Relaxed structures from a DFT study of a Si vacancy near the interface of HfO2 on Si(001)

They can include metastable forms and reference structures, such as a clean host or a free molecule. Learned potentials proposed many of the starting structures, and made any amorphous part.

A periodic cell (H4Hf39O90Si103, charge -4), relaxed in r2SCAN:
236
Lattice="10.8885 0 0 0 10.8885 0 -0.3885 -0.5417 31.6355" pbc="T T T"
O 1.341 9.387 0.111
O 1.266 4.142 0.243
Si 7.608 8.399 0.417
Si 0.181 10.527 0.414
Si 5.361 10.75 0.434
Si 2.491 3.092 0.586
Si 0.043 5.153 0.715
Si 2.414 8.268 0.667
Si 6.031 5.088 0.92
Si 7.655 3.354 1.022
Si 1.264 1.339 1.698
Si 9.339 9.491 1.653
Si 6.588 1.408 1.829
Si 1.183 6.777 1.939
Si 3.939 9.526 1.885
Si 4.067 4.155 1.954
Si 6.971 6.885 2.139
Si 9.424 4.326 2.296
Si 8.003 -0.035 3.091
Si 2.503 -0.031 3.196
Si 10.765 2.629 3.179
Si 10.498 8.015 3.153
Si 5.301 8.132 3.212
Si 5.259 2.675 3.333
Si 2.593 5.437 3.269
Si 8.897 6.324 3.933
Si 9.347 1.295 4.525
Si 6.753 4.156 4.459
Si 1.065 9.415 4.47
Si 6.648 9.51 4.532
Si 3.868 1.292 4.602
Si 1.22 3.995 4.565
Si 3.93 6.787 4.614
Si 10.553 5.383 5.678
Si 7.977 7.944 5.684
Si 5.26 -0.067 5.912
Si 7.942 2.67 5.859
Si 5.277 5.326 5.898
Si 2.47 8.113 5.884
Si 10.659 10.781 5.886
Si 2.532 2.647 5.959
Si 9.353 4.01 7.191
Si 1.074 6.684 7.168
Si 6.62 6.749 7.212
Si 9.285 9.344 7.17
Si 3.871 9.448 7.243
Si 1.131 1.27 7.259
Si 6.627 1.288 7.268
Si 3.892 4.018 7.301
Si 2.521 -0.076 8.6
Si 7.966 -0.143 8.59
Si 5.264 2.644 8.646
Si 10.673 2.657 8.603
Si 2.47 5.375 8.607
Si 7.997 5.381 8.554
Si 5.236 8.072 8.593
Si 10.671 8.063 8.589
Si 6.649 4.048 9.95
Si 1.17 9.436 9.949
Si 3.861 1.275 9.987
Si 9.326 1.269 9.951
Si 1.143 3.996 10.006
Si 3.88 6.721 9.977
Si 9.331 6.702 9.989
Si 6.572 9.431 9.989
Si 10.723 -0.062 11.298
Si 7.996 2.692 11.304
Si 5.273 5.354 11.334
Si 7.927 8.04 11.326
Si 2.533 8.095 11.333
Si 5.205 -0.082 11.35
Si 2.516 2.632 11.363
Si 10.704 5.37 11.383
Si 6.555 1.387 12.605
Si 9.329 9.445 12.57
Si 3.925 3.975 12.7
Si 1.239 6.709 12.725
Si 1.168 1.272 12.764
Si 9.35 4.008 12.768
Si 6.601 6.684 12.774
Si 3.858 9.438 12.767
Si 7.968 0.004 13.756
Si 10.677 8.105 13.907
Si 5.251 2.648 14.1
Si -0.134 2.682 14.142
Si 2.647 5.357 14.059
Si 5.207 8.04 14.11
Si 2.519 -0.069 14.161
Si 7.979 5.331 14.162
Si 6.659 9.574 15.122
Si 9.21 1.278 15.262
Si 9.463 6.739 15.369
Si 1.083 9.386 15.391
Si 1.309 4.064 15.503
Si 3.946 1.264 15.552
Si 6.573 3.984 15.57
Si 3.921 6.66 15.611
Si 8.118 8.328 16.363
Si 10.31 10.578 16.5
Si 1.975 7.578 16.582
Si 5.548 -0.041 16.709
Si 7.661 2.257 16.721
Si 0.33 5.85 16.659
Si 2.914 2.944 16.861
Si 5.147 5.165 17.068
O 9.169 9.466 17.19
O 6.619 1.083 17.322
O 7.025 7.627 17.325
O 4.042 3.979 17.604
H 8.372 2.81 17.907
O 10.597 0.402 17.991
H 2.198 8.039 17.977
O 5.018 9.866 17.968
O -0.051 5.404 18.19
O 2.357 2.328 18.295
O 5.747 5.734 18.511
Hf 5.977 7.991 18.965
Hf 9.216 10.225 19.262
Hf 0.981 1.388 19.416
O 7.692 8.994 19.413
O 3.911 7.897 19.585
O 1.677 10.299 19.55
Hf 3.688 10.002 19.685
O 10.572 2.84 19.779
O 8.078 0.892 19.884
O 4.315 1.076 19.933
Hf 10.123 4.866 19.934
O 8.587 6.165 19.876
O 5.952 3.02 20.053
Hf 3.908 3.183 20.135
O 10.087 8.764 20.32
Hf 6.815 4.974 20.414
O 2.466 4.585 20.473
O 8.493 3.783 20.617
O 6.502 7.134 20.709
O 5.472 9.763 20.652
O 10.479 0.386 20.767
Hf 6.238 0.927 20.773
O 2.067 1.987 21.047
O 4.803 5.087 21.035
Hf 3.342 6.643 21.134
Hf 8.35 7.86 21.164
Hf 9.213 2.024 21.354
O 0.33 5.295 21.543
Hf 0.854 9.609 21.475
O 1.514 7.668 21.582
O 2.949 10.089 21.634
O 7.605 9.92 21.912
O 7.328 1.958 22.189
O 4.008 2.929 22.21
Hf 1.669 3.83 22.269
O 4.427 7.685 22.339
O 9.138 6.392 22.448
O 6.894 4.981 22.482
O 5.24 0.531 22.648
O -0.23 2.842 22.553
Hf 3.194 0.904 22.718
Hf 5.684 9.155 22.766
O 3.029 5.46 22.941
O 10.202 8.774 22.887
Hf 0.166 6.787 23.008
Hf 5.008 4.56 23.204
O 7.394 7.98 23.247
O 1.08 -0.2 23.254
O 9.223 0.782 23.428
O 2.039 2.29 23.676
Hf 8.617 9.77 23.726
Hf 7.833 6.028 24.033
Hf 0.21 1.517 24.095
Hf 6.798 1.518 24.108
O 0.867 5.074 24.08
O 5.967 3.266 24.372
O 1.665 7.756 24.353
O 6.651 10.387 24.435
O 3.327 -0.219 24.476
O 5.736 6.006 24.534
O 4.969 8.6 24.781
O 9.951 6.688 24.863
Hf 2.623 6.019 24.984
O 3.672 4.266 25.109
O 8.554 4.451 25.247
Hf 1.671 9.613 25.267
O 5.148 1.371 25.634
O 0.268 2.902 25.55
O 8.824 9.645 25.721
O 0.758 0.451 25.794
O 7.985 1.55 25.792
Hf 10.534 4.851 25.807
O 7.666 7.077 25.849
Hf 4.789 10.299 25.906
Hf 5.696 7.274 26.137
Hf 4.413 3.04 26.436
O 3.689 6.834 26.53
O 1.438 5.704 26.59
Hf 9.43 7.808 26.592
O 0.34 8.774 26.687
O 3.054 9.539 26.784
Hf 7.822 3.316 26.908
O 5.969 4.207 26.94
O 6.212 9.211 27.075
Hf 8.015 -0.118 27.351
Hf 0.508 1.867 27.373
O 2.555 2.741 27.387
O 9.812 3.423 27.38
O 9.903 6.037 27.543
O 9.834 0.546 27.857
O 4.507 0.35 27.966
O 7.121 1.714 28.073
Hf 2.434 6.716 28.209
O 6.141 6.738 28.153
O 8.932 8.947 28.23
O 1.455 0.264 28.542
Hf -0.065 9.773 28.719
O 4.794 2.982 28.843
O 7.87 4.343 28.771
O 3.736 5.308 28.801
Hf 3.122 9.97 28.844
Hf 5.903 4.905 29.008
O 1.615 8.507 28.978
O 0.563 3 29.109
Hf 10.133 4.655 29.071
O 6.929 -0.45 29.207
Hf 2.529 3.641 29.226
O 1.24 5.406 29.207
O 4.272 8.353 29.154
Hf 6.292 8.48 29.25
Hf 5.639 1.171 29.325
O 7.444 7.365 30.5
O 10.243 10.318 30.515
O 4.378 -0.09 30.593
O 2.834 2.411 30.753
O 5.582 4.925 30.944
O 9.8 5.04 30.959
H 2.666 7.076 31.115
H 7.648 2.594 31.194
O 6.03 9.022 31.508

A periodic cell (H4Hf39O90Si103, charge -2), relaxed in r2SCAN:
236
Lattice="10.8885 0 0 0 10.8885 0 -0.3885 -0.5417 31.6355" pbc="T T T"
O 1.233 9.379 0.172
O 1.125 4.228 0.326
Si 7.572 8.39 0.405
Si 0.084 10.531 0.441
Si 5.269 10.7 0.423
Si 2.333 3.14 0.594
Si 10.791 5.255 0.736
Si 7.406 3.259 0.806
Si 5.767 5.01 0.756
Si 2.206 8.229 0.828
Si 1.157 1.379 1.715
Si 9.259 9.515 1.701
Si 6.46 1.367 1.801
Si 6.625 6.817 1.917
Si 3.833 9.517 1.887
Si 3.895 4.17 1.969
Si 9.211 4.195 2.087
Si 0.908 6.821 2.18
Si 7.928 0.002 3.081
Si 2.492 0.05 3.182
Si 10.661 2.688 3.195
Si 5.231 8.167 3.219
Si 5.165 2.68 3.269
Si 2.486 5.489 3.329
Si 10.315 8.205 3.442
Si 7.998 5.731 3.516
Si 9.315 1.297 4.527
Si 6.603 4.085 4.535
Si 6.832 9.33 4.484
Si 1.101 9.533 4.501
Si 3.889 1.28 4.619
Si 1.088 4.096 4.619
Si 3.895 6.814 4.63
Si 8.595 7.566 5.242
Si 10.681 -0.045 5.923
Si 2.512 2.688 5.94
Si 7.992 2.702 5.881
Si 5.269 5.402 5.948
Si 10.545 5.592 5.903
Si 2.484 8.165 5.907
Si 5.382 10.739 5.851
Si 6.857 6.765 7.04
Si 9.353 9.268 7.07
Si 6.674 1.266 7.234
Si 9.409 4.031 7.241
Si 3.959 9.45 7.222
Si 1.184 1.293 7.268
Si 3.921 4.013 7.291
Si 1.198 6.715 7.281
Si 5.393 8.051 8.478
Si 8.054 10.714 8.513
Si 2.594 -0.073 8.576
Si 5.311 2.628 8.614
Si 10.736 2.659 8.615
Si 8.021 5.381 8.556
Si 10.736 8.109 8.603
Si 2.586 5.382 8.652
Si 9.386 1.248 9.916
Si 6.691 4.032 9.932
Si 4.026 6.738 9.938
Si 6.642 9.433 9.926
Si 1.247 9.454 9.943
Si 3.914 1.28 9.97
Si 1.203 4.009 10.002
Si 9.379 6.716 9.957
Si -0.096 -0.054 11.291
Si 5.27 -0.091 11.315
Si 8.055 2.673 11.274
Si 5.341 5.351 11.332
Si 7.976 8.047 11.302
Si 2.63 8.102 11.292
Si 2.57 2.639 11.359
Si 10.743 5.379 11.362
Si 9.385 9.449 12.542
Si 6.617 1.374 12.581
Si 3.966 3.995 12.69
Si 9.393 4.004 12.74
Si 1.288 6.735 12.67
Si 3.923 9.44 12.742
Si 1.222 1.283 12.756
Si 6.66 6.687 12.761
Si 8.021 -0.003 13.778
Si -0.158 8.112 13.917
Si -0.094 2.688 14.136
Si 5.304 2.653 14.096
Si 2.674 5.375 14.063
Si 5.258 8.042 14.107
Si 2.578 -0.071 14.155
Si 8.03 5.325 14.164
Si 6.713 9.554 15.135
Si 9.271 1.279 15.273
Si 9.503 6.731 15.374
Si 1.148 9.388 15.405
Si 3.991 1.269 15.543
Si 1.338 4.061 15.496
Si 6.622 3.989 15.579
Si 3.952 6.688 15.61
Si 8.154 8.311 16.417
Si 10.358 10.574 16.548
Si 2.015 7.587 16.636
Si 5.584 -0.046 16.734
Si 0.363 5.839 16.699
Si 7.714 2.259 16.754
Si 2.94 2.935 16.874
Si 5.17 5.175 17.089
O 9.212 9.456 17.203
O 6.673 1.073 17.315
O 7.036 7.625 17.343
O 4.058 3.988 17.571
H 8.414 2.802 17.947
O 10.609 0.409 18.017
H 2.203 8.018 18.041
O 5.037 9.872 17.971
O -0.006 5.412 18.22
O 2.361 2.311 18.277
O 5.751 5.741 18.524
Hf 5.991 7.997 19.011
Hf 9.236 10.234 19.303
O 7.716 8.997 19.415
Hf 1.006 1.401 19.455
O 3.925 7.898 19.589
O 1.69 10.301 19.556
Hf 3.699 10.01 19.713
O 10.586 2.845 19.785
O 8.095 0.903 19.889
O 4.344 1.076 19.929
O 8.599 6.163 19.871
Hf 10.134 4.869 19.968
O 5.982 3.024 20.059
Hf 3.945 3.184 20.209
O 10.111 8.761 20.331
O 2.485 4.578 20.488
Hf 6.839 4.969 20.451
O 5.496 9.748 20.647
O 8.517 3.786 20.655
O 6.523 7.133 20.731
O 10.495 0.389 20.783
Hf 6.259 0.911 20.788
O 2.093 1.986 21.068
O 4.821 5.079 21.058
Hf 3.352 6.64 21.153
Hf 8.374 7.866 21.186
Hf 9.224 2.021 21.384
Hf 0.871 9.605 21.494
O 0.35 5.301 21.556
O 1.532 7.669 21.592
O 2.968 10.089 21.647
O 7.631 9.923 21.905
O 7.333 1.951 22.198
O 4.037 2.914 22.246
Hf 1.675 3.836 22.295
O 4.442 7.684 22.345
O 9.15 6.39 22.446
O 6.912 4.982 22.501
O -0.216 2.847 22.562
O 5.246 0.508 22.656
Hf 3.199 0.894 22.759
Hf 5.701 9.152 22.781
O 10.212 8.776 22.89
O 3.039 5.458 22.951
Hf 0.175 6.793 23.023
Hf 5.028 4.563 23.235
O 1.093 -0.193 23.259
O 7.415 7.989 23.253
O 9.238 0.791 23.425
O 2.046 2.298 23.697
Hf 8.629 9.78 23.74
Hf 7.85 6.036 24.046
Hf 0.217 1.519 24.112
Hf 6.802 1.518 24.119
O 0.868 5.071 24.085
O 5.998 3.272 24.378
O 1.657 7.759 24.358
O 6.678 10.385 24.438
O 3.313 -0.212 24.506
O 5.746 6.019 24.536
O 4.973 8.628 24.774
O 9.948 6.689 24.867
Hf 2.625 6.019 24.985
O 3.683 4.271 25.127
O 8.553 4.455 25.254
Hf 1.658 9.607 25.294
O 5.14 1.376 25.629
O 0.254 2.901 25.564
O 8.847 9.65 25.731
O 0.736 0.444 25.809
O 7.994 1.545 25.797
Hf 10.53 4.848 25.814
O 7.667 7.09 25.854
Hf 4.775 10.311 25.928
Hf 5.691 7.294 26.122
Hf 4.379 3.02 26.462
O 3.677 6.879 26.501
O 1.429 5.715 26.585
Hf 9.43 7.812 26.604
O 0.351 8.756 26.721
O 3.042 9.54 26.802
Hf 7.818 3.31 26.901
O 5.957 4.19 26.926
O 6.212 9.22 27.078
Hf 8.011 -0.123 27.358
Hf 0.483 1.868 27.392
O 2.51 2.724 27.381
O 9.798 3.436 27.392
O 9.9 6.038 27.549
O 9.819 0.543 27.882
O 4.502 0.342 27.972
O 7.107 1.71 28.067
O 6.126 6.75 28.129
Hf 2.406 6.739 28.175
O 8.922 8.945 28.24
O 1.433 0.267 28.57
O 3.706 5.299 28.669
O 4.742 2.958 28.802
O 7.84 4.347 28.774
Hf -0.08 9.772 28.754
Hf 5.872 4.907 28.927
Hf 3.105 9.979 28.859
O 1.603 8.516 29.024
O 0.536 3.022 29.124
Hf 10.121 4.681 29.081
O 6.912 -0.453 29.222
Hf 2.51 3.664 29.203
O 1.235 5.422 29.208
O 4.255 8.351 29.164
Hf 6.267 8.483 29.235
Hf 5.645 1.18 29.331
O 7.418 7.366 30.495
O 10.186 10.332 30.538
O 4.338 -0.088 30.593
O 2.726 2.492 30.792
O 5.321 4.886 30.813
H 7.281 2.425 30.949
O 9.76 5.182 30.951
H 2.401 6.881 31.346
O 5.98 8.999 31.528

A periodic cell (H4Hf39O90Si103, charge -2), relaxed in r2SCAN:
236
Lattice="10.8885 0 0 0 10.8885 0 -0.3885 -0.5417 31.6355" pbc="T T T"
O 1.433 9.327 0.127
O 1.26 4.121 0.225
Si 7.705 8.302 0.433
Si 2.453 3.026 0.543
Si 0.211 10.385 0.452
Si 5.396 10.629 0.457
Si 7.488 3.107 0.741
Si 0.04 5.141 0.675
Si 2.447 8.165 0.696
Si 5.93 4.934 0.785
Si 1.28 1.256 1.665
Si 6.588 1.254 1.849
Si 9.421 9.315 1.8
Si 9.353 3.953 1.922
Si 4.026 4.071 1.913
Si 3.991 9.419 1.914
Si 1.187 6.718 1.977
Si 6.873 6.701 2.029
Si 10.786 2.56 3.125
Si 8.07 10.776 3.128
Si 2.578 -0.04 3.166
Si 5.248 2.609 3.26
Si 2.606 5.379 3.255
Si 5.368 8.049 3.264
Si 10.644 7.894 3.405
Si 8.302 5.392 3.484
Si 9.371 1.29 4.525
Si 6.656 4.027 4.536
Si 0.993 4.183 4.488
Si 1.157 9.474 4.488
Si 3.857 1.317 4.603
Si 3.907 6.773 4.613
Si 6.785 9.39 4.581
Si 9.984 6.094 5.238
Si 5.315 -0.076 5.889
Si 10.696 -0.067 5.897
Si 8.008 2.686 5.899
Si 2.426 2.779 5.857
Si 5.285 5.398 5.922
Si 8.204 7.928 5.936
Si 2.501 8.157 5.908
Si 9.346 4.281 7.019
Si 0.946 6.792 7.057
Si 1.121 1.383 7.223
Si 3.833 4.081 7.246
Si 3.879 9.521 7.234
Si 6.608 1.347 7.252
Si 6.618 6.82 7.268
Si 9.31 9.499 7.291
Si 10.639 2.84 8.474
Si 2.401 5.484 8.506
Si 2.51 0.021 8.562
Si 7.951 -0.001 8.631
Si 5.219 2.717 8.602
Si 7.97 5.422 8.564
Si 5.212 8.159 8.6
Si 10.701 8.163 8.617
Si 9.332 1.438 9.901
Si 1.127 4.086 9.935
Si 6.606 4.106 9.933
Si 3.831 6.793 9.927
Si 1.179 9.544 9.945
Si 3.85 1.347 9.963
Si 9.319 6.777 9.958
Si 6.566 9.51 9.979
Si 5.194 -0.012 11.341
Si 10.715 0.06 11.26
Si 2.492 2.719 11.323
Si 7.976 2.777 11.294
Si 5.228 5.43 11.301
Si 10.685 5.436 11.347
Si 7.917 8.109 11.312
Si 2.525 8.182 11.314
Si 9.322 9.539 12.525
Si 6.554 1.449 12.591
Si 1.153 1.365 12.741
Si 3.888 4.061 12.676
Si 9.329 4.087 12.747
Si 1.204 6.797 12.679
Si 6.572 6.752 12.744
Si 3.849 9.506 12.75
Si 7.959 0.067 13.782
Si 10.654 8.184 13.91
Si 2.505 0.001 14.146
Si 5.232 2.722 14.09
Si -0.16 2.758 14.137
Si 2.608 5.439 14.064
Si 5.189 8.106 14.109
Si 7.955 5.399 14.157
Si 6.658 9.609 15.13
Si 9.217 1.34 15.282
Si 9.441 6.791 15.372
Si 1.089 9.444 15.393
Si 3.934 1.32 15.536
Si 1.285 4.114 15.501
Si 6.564 4.045 15.571
Si 3.897 6.742 15.616
Si 8.097 8.364 16.411
Si 10.307 -0.265 16.545
Si 1.957 7.646 16.632
Si 5.53 -0.001 16.731
Si 0.309 5.89 16.7
Si 7.65 2.314 16.756
Si 2.895 2.979 16.876
Si 5.125 5.22 17.091
O 9.158 9.507 17.197
O 6.607 1.129 17.313
O 6.98 7.67 17.332
O 4.016 4.031 17.569
O 10.586 0.429 18.022
H 8.339 2.863 17.953
H 2.145 8.085 18.036
O 4.998 9.907 17.965
O -0.039 5.443 18.222
O 2.34 2.333 18.28
O 5.725 5.766 18.527
Hf 5.976 8.005 19.03
Hf 9.228 10.232 19.308
O 7.718 8.983 19.42
Hf 0.998 1.402 19.457
O 3.91 7.899 19.592
O 1.679 10.304 19.553
Hf 3.686 10.01 19.708
O 10.578 2.846 19.789
O 8.083 0.897 19.891
O 4.331 1.075 19.94
O 8.582 6.153 19.87
Hf 10.124 4.866 19.971
O 5.975 3.02 20.055
Hf 3.938 3.18 20.213
O 10.112 8.753 20.325
O 2.484 4.575 20.497
Hf 6.833 4.963 20.454
O 5.494 9.742 20.634
O 8.51 3.781 20.663
O 6.517 7.13 20.745
O 10.488 0.385 20.786
Hf 6.247 0.909 20.788
O 2.086 1.983 21.069
O 4.82 5.071 21.065
Hf 3.35 6.632 21.157
Hf 8.377 7.857 21.188
Hf 9.219 2.014 21.389
Hf 0.866 9.592 21.492
O 0.348 5.285 21.558
O 1.531 7.656 21.596
O 2.961 10.077 21.642
O 7.635 9.894 21.905
O 7.327 1.939 22.202
O 4.041 2.897 22.248
Hf 1.673 3.82 22.3
O 9.153 6.37 22.442
O 4.434 7.681 22.351
O 6.912 4.957 22.505
O -0.219 2.831 22.573
O 5.249 0.484 22.658
Hf 3.201 0.87 22.764
Hf 5.709 9.132 22.783
O 10.214 8.753 22.884
O 3.048 5.445 22.955
Hf 0.178 6.773 23.024
Hf 5.029 4.541 23.242
O 1.1 -0.214 23.259
O 7.423 7.966 23.262
O 9.238 0.769 23.421
O 2.049 2.274 23.693
Hf 8.636 9.757 23.743
Hf 7.857 6.009 24.045
Hf 0.222 1.49 24.111
Hf 6.812 1.492 24.124
O 0.882 5.047 24.081
O 5.989 3.242 24.395
O 1.666 7.737 24.367
O 6.689 10.36 24.436
O 3.327 -0.236 24.515
O 5.753 5.996 24.542
O 4.988 8.598 24.789
O 9.959 6.657 24.862
Hf 2.641 5.997 24.987
O 3.69 4.246 25.123
O 8.569 4.418 25.244
Hf 1.684 9.577 25.308
O 5.166 1.341 25.647
O 0.288 2.865 25.568
O 8.87 9.614 25.73
O 0.744 0.403 25.808
O 8.018 1.513 25.79
Hf 10.545 4.807 25.804
O 7.68 7.051 25.858
Hf 4.796 10.279 25.945
Hf 5.71 7.266 26.14
Hf 4.418 3.003 26.451
O 3.699 6.827 26.522
O 1.444 5.673 26.581
Hf 9.442 7.772 26.602
O 0.365 8.719 26.737
O 3.07 9.502 26.816
Hf 7.835 3.275 26.898
O 5.985 4.178 26.925
O 6.25 9.198 27.077
Hf 8.032 -0.157 27.359
Hf 0.51 1.815 27.394
O 2.55 2.686 27.38
O 9.816 3.377 27.381
O 9.917 5.991 27.536
O 9.847 0.489 27.901
O 4.521 0.307 27.996
O 7.127 1.673 28.056
O 6.17 6.72 28.147
Hf 2.414 6.67 28.182
O 8.925 8.892 28.24
O 1.459 0.209 28.586
O 3.736 5.264 28.729
Hf -0.045 9.711 28.748
O 4.791 2.939 28.806
O 7.873 4.303 28.773
Hf 5.907 4.878 28.946
Hf 3.158 9.926 28.884
O 1.66 8.454 29.008
O 0.567 2.964 29.113
Hf 10.139 4.622 29.058
O 6.96 -0.476 29.229
Hf 2.542 3.601 29.203
O 1.25 5.36 29.198
O 4.364 8.364 29.209
Hf 5.678 1.149 29.347
Hf 6.375 8.445 29.261
O 7.533 7.307 30.513
O 4.448 -0.135 30.649
O 10.212 10.147 30.568
O 2.828 2.359 30.73
H 7.226 2.226 30.869
O 5.483 4.893 30.864
O 9.825 5.093 30.935
H 2.718 6.957 31.165
O 6.116 8.925 31.574

A periodic cell (H4Hf39O90Si103, charge -1, net moment 1 μB), relaxed in r2SCAN:
236
Lattice="10.8885 0 0 0 10.8885 0 -0.3885 -0.5417 31.6355" pbc="T T T"
O 1.23 9.295 0.216
O 1.178 4.244 0.346
Si 7.593 8.361 0.424
Si 5.257 10.647 0.423
Si 0.106 10.47 0.451
Si 2.37 3.133 0.582
Si 7.379 3.179 0.718
Si 10.785 5.204 0.732
Si 5.831 5.011 0.761
Si 2.147 8.138 0.925
Si 1.216 1.319 1.669
Si 6.423 1.346 1.787
Si 9.249 9.497 1.751
Si 3.929 4.185 1.947
Si 3.846 9.424 1.892
Si 9.223 4.009 1.962
Si 6.787 6.746 2
Si 0.794 6.766 2.282
Si 7.932 0.053 3.061
Si 10.703 2.592 3.123
Si 2.51 -0.003 3.168
Si 5.286 8.099 3.214
Si 5.168 2.684 3.263
Si 2.491 5.47 3.316
Si 8.236 5.508 3.513
Si 10.218 8.204 3.567
Si 9.329 1.305 4.521
Si 1.154 3.977 4.542
Si 6.65 4.059 4.51
Si 1.089 9.529 4.518
Si 6.697 9.51 4.467
Si 3.868 1.287 4.594
Si 3.896 6.806 4.617
Si 8.352 8.161 5.51
Si 10.585 5.39 5.743
Si 5.304 -0.076 5.884
Si 10.724 0.021 5.924
Si 2.551 2.688 5.933
Si 7.982 2.678 5.882
Si 5.313 5.418 5.893
Si 2.478 8.162 5.891
Si 6.853 6.817 7.026
Si 9.39 4.021 7.212
Si 1.118 6.706 7.173
Si 3.921 9.466 7.224
Si 9.383 9.477 7.204
Si 1.207 1.345 7.285
Si 6.639 1.304 7.251
Si 3.937 4.064 7.266
Si 8.048 5.425 8.52
Si 5.383 8.101 8.475
Si 8.009 -0.068 8.596
Si 2.583 -0.047 8.588
Si 5.29 2.679 8.617
Si 10.735 2.7 8.618
Si 2.543 5.421 8.593
Si 10.726 8.108 8.579
Si 9.386 1.317 9.95
Si 6.688 4.086 9.905
Si 3.999 6.763 9.902
Si 1.231 9.47 9.929
Si 6.626 9.463 9.949
Si 3.908 1.312 9.971
Si 1.204 4.048 9.99
Si 9.373 6.745 9.958
Si 5.256 -0.056 11.326
Si -0.108 -0.034 11.288
Si 8.043 2.736 11.278
Si 5.323 5.386 11.309
Si 2.622 8.13 11.277
Si 7.967 8.072 11.307
Si 2.561 2.669 11.352
Si 10.743 5.409 11.357
Si 9.374 9.476 12.544
Si 6.612 1.414 12.576
Si 1.213 1.308 12.748
Si 3.962 4.023 12.678
Si 9.389 4.045 12.743
Si 1.286 6.764 12.664
Si 3.908 9.469 12.738
Si 6.641 6.714 12.753
Si 8.012 0.031 13.775
Si -0.163 8.138 13.913
Si -0.105 2.713 14.129
Si 5.296 2.682 14.091
Si 2.67 5.401 14.055
Si 5.243 8.071 14.101
Si 2.566 -0.045 14.151
Si 8.016 5.357 14.161
Si 6.702 9.582 15.126
Si 9.265 1.306 15.273
Si 9.494 6.758 15.37
Si 1.139 9.412 15.402
Si 3.984 1.292 15.534
Si 1.333 4.082 15.484
Si 6.615 4.014 15.575
Si 3.944 6.711 15.605
Si 8.14 8.336 16.41
Si 10.349 10.594 16.547
Si 2.005 7.607 16.631
Si 5.573 -0.027 16.731
Si 0.354 5.855 16.694
Si 7.704 2.282 16.753
Si 2.93 2.951 16.868
Si 5.162 5.195 17.085
O 9.2 9.478 17.191
O 6.661 1.097 17.303
O 7.017 7.647 17.326
O 4.049 4.008 17.55
H 8.402 2.825 17.947
O 10.606 0.419 18.015
H 2.199 8.038 18.035
O 5.028 9.89 17.961
O -0.01 5.414 18.21
O 2.353 2.315 18.262
O 5.746 5.754 18.517
Hf 5.992 7.999 19.018
Hf 9.239 10.235 19.305
O 7.724 8.991 19.41
Hf 1.011 1.403 19.457
O 3.926 7.899 19.586
O 1.69 10.302 19.551
Hf 3.698 10.011 19.712
O 10.588 2.844 19.785
O 8.094 0.901 19.888
O 4.347 1.075 19.931
O 8.599 6.158 19.865
Hf 10.135 4.866 19.965
O 5.988 3.024 20.054
Hf 3.953 3.182 20.223
O 10.117 8.757 20.325
O 2.491 4.574 20.491
Hf 6.845 4.964 20.456
O 5.501 9.742 20.638
O 8.522 3.784 20.661
O 6.527 7.13 20.733
O 10.498 0.387 20.782
Hf 6.26 0.905 20.789
O 2.098 1.985 21.069
O 4.827 5.074 21.061
Hf 3.354 6.636 21.152
Hf 8.383 7.862 21.185
Hf 9.226 2.017 21.388
Hf 0.872 9.599 21.492
O 0.352 5.294 21.553
O 1.535 7.662 21.593
O 2.967 10.085 21.644
O 7.636 9.913 21.902
O 7.332 1.945 22.201
O 4.048 2.902 22.252
Hf 1.674 3.829 22.296
O 4.442 7.682 22.344
O 9.152 6.379 22.441
O 6.916 4.967 22.505
O -0.213 2.84 22.567
O 5.249 0.492 22.658
Hf 3.201 0.882 22.764
Hf 5.708 9.141 22.779
O 3.044 5.452 22.95
O 10.212 8.764 22.882
Hf 0.176 6.784 23.02
Hf 5.031 4.553 23.239
O 1.095 -0.205 23.263
O 7.422 7.98 23.255
O 9.241 0.783 23.423
O 2.049 2.287 23.696
Hf 8.634 9.772 23.739
Hf 7.854 6.027 24.044
Hf 0.22 1.508 24.113
Hf 6.805 1.507 24.121
O 0.873 5.061 24.081
O 5.994 3.261 24.397
O 1.656 7.751 24.363
O 6.688 10.375 24.44
O 3.313 -0.226 24.513
O 5.749 6.01 24.536
O 4.981 8.616 24.778
O 9.951 6.676 24.864
Hf 2.629 6.011 24.98
O 3.683 4.26 25.121
O 8.557 4.442 25.255
Hf 1.663 9.596 25.297
O 5.145 1.358 25.628
O 0.263 2.886 25.57
O 8.863 9.637 25.731
O 0.735 0.427 25.815
O 8.004 1.534 25.796
Hf 10.534 4.832 25.808
O 7.67 7.076 25.855
Hf 4.78 10.296 25.932
Hf 5.695 7.281 26.123
Hf 4.392 3.013 26.446
O 3.684 6.856 26.505
O 1.431 5.7 26.579
Hf 9.43 7.794 26.601
O 0.358 8.739 26.745
O 3.049 9.515 26.807
Hf 7.822 3.298 26.898
O 5.96 4.182 26.932
O 6.225 9.21 27.081
Hf 8.016 -0.138 27.354
Hf 0.487 1.848 27.397
O 2.522 2.711 27.379
O 9.801 3.415 27.395
O 9.903 6.019 27.546
O 9.824 0.521 27.896
O 4.5 0.332 27.975
O 7.102 1.693 28.057
O 6.145 6.735 28.133
Hf 2.399 6.717 28.165
O 8.916 8.923 28.238
O 1.436 0.242 28.582
O 3.71 5.298 28.693
Hf -0.07 9.741 28.743
O 4.754 2.959 28.825
O 7.846 4.329 28.784
Hf 5.879 4.898 28.934
Hf 3.119 9.956 28.859
O 1.623 8.489 29.041
O 0.543 3.005 29.13
Hf 10.123 4.664 29.074
O 6.921 -0.463 29.233
Hf 2.519 3.651 29.192
O 1.235 5.403 29.2
O 4.299 8.358 29.187
Hf 6.306 8.467 29.232
Hf 5.651 1.168 29.329
O 7.463 7.365 30.517
O 4.345 -0.11 30.614
O 10.185 10.241 30.556
O 2.751 2.477 30.783
O 5.374 4.95 30.842
H 7.17 2.313 30.852
O 9.784 5.172 30.955
H 2.298 6.692 31.498
O 5.992 8.959 31.569
